Computed values

- orthorhombic Ru3Ga2B2 [Cmmm, no. 65]: PET-MAD-S 1.6 (machine-learned potential) (remark: without LO-TO splitting) top optical phonon 825 cm-1